First-principles data

When rhombohedral InGa$_{2}$Al$_{3}$SbP$_{5}$ [R3, #146] is calculated with vdW-DF2 (remark: doubtful: it includes the strain energy of another functional's geometry), the mixing enthalpy with respect to R3 InGa$_{2}$Al$_{3}$Sb$_{6}$ and R3 InGa$_{2}$Al$_{3}$P$_{6}$ is 37.97 meV per atom.